crystal; system; theory; remark; energy relative to the polar Pca21 film [meV per formula unit]
Hf0.5Zr0.5O2:Si (Pca2₁, Si on 6.25% of cation sites); clamped to the polar phase's (001) plane at -2% biaxial strain, in its own lowest orientation, one quasi-random Hf15Zr15Si2O64 cell; DFT (r2SCAN); not checked against measurements; -5.2
monoclinic (P21/c) HfO2; clamped to the polar phase's (011) plane at +3% biaxial strain, in its own lowest orientation; HSE06 on r²SCAN+rVV10 geometries; not checked against measurements; 4.9
tetragonal (P42/nmc) HfO2 with Ca on 3.12% of the cation sites and compensating vacancies on 1.56% of the O sites; clamped to the polar phase's (001) plane at -1% biaxial strain, in its own lowest orientation, one quasi-random Hf31CaO63 cell; r²SCAN+rVV10; this method missed its lab check; 61.5
polar orthorhombic ZrO2 (space group 29) with cation-site Ba at 3.12% and compensating O vacancies on 1.56% of the O sublattice; clamped to the polar phase's (111) plane at -2% biaxial strain, in its own lowest orientation, one quasi-random Zr31BaO63 cell; DFT (r2SCAN); not checked against measurements; 0.0
antipolar o-phase of Hf0.5Zr0.5O2 with space group P 2_1/b 2_1/c 2_1/a (Pbca); clamped to the polar phase's (111) plane at +1% biaxial strain, in its own lowest orientation, one quasi-random Hf16Zr16O64 cell; r²SCAN+rVV10; not checked against measurements; -11.7
antipolar Pbca-ZrO2 with 6.25% of the host cations replaced by titanium; clamped to the polar phase's (111) plane at -3% biaxial strain, in its own lowest orientation, one quasi-random Zr30Ti2O64 cell; r²SCAN+rVV10; not checked against measurements; -25.5
antipolar orthorhombic (Pbca) Hf0.5Zr0.5O2 with Sc on 6.25% of the cation sites and compensating vacancies on 1.56% of the O sites; clamped to the polar phase's (001) plane at +2% biaxial strain, in its own lowest orientation, one quasi-random Hf15Zr15Sc2O63 cell; r²SCAN+rVV10; not checked against measurements; -23.9
O-deficient, Ca-doped monoclinic Hf0.5Zr0.5O2 (P21/c), 3.12% of cation sites holding Ca and 1.56% of O sites empty for charge neutrality; clamped to the polar phase's (001) plane at +1% biaxial strain, in its own lowest orientation, one quasi-random Zr16Hf15CaO63 cell; r²SCAN+rVV10; not checked against measurements; -31.2
strontium-doped tetragonal ZrO2 (space group P42/nmc) with Sr on 3.12% of its cation sites and compensating vacancies on 1.56% of its O sites; clamped to the polar phase's (111) plane at +2% biaxial strain, in its own lowest orientation, one quasi-random Zr31SrO63 cell; r²SCAN+rVV10; "this method missed its lab check; the tetragonal cell is distorted, and is tetragonal only on average"; 4.4
non-polar orthorhombic (Pbcn) Hf0.5Zr0.5O2 with Ce on 6.25% of the cation sites; clamped to the polar phase's (001) plane at -1% biaxial strain, in its own lowest orientation, one quasi-random Hf15Zr15Ce2O64 cell; DFT (r2SCAN); not checked against measurements; 39.6
polar orthorhombic (Pca21) Hf0.5Zr0.5O2 with Ge on 6.25% of the cation sites; clamped to the polar phase's (111) plane at -1% biaxial strain, in its own lowest orientation, one quasi-random Hf15Zr15Ge2O64 cell; r²SCAN+rVV10; not checked against measurements; 0.0
polar orthorhombic ZrO2 (space group 29) with cation-site Ca at 3.12% and compensating O vacancies on 1.56% of the O sublattice; clamped to the polar phase's (111) plane at +3% biaxial strain, in its own lowest orientation, one quasi-random Zr31CaO63 cell; DFT (r2SCAN); not checked against measurements; 0.0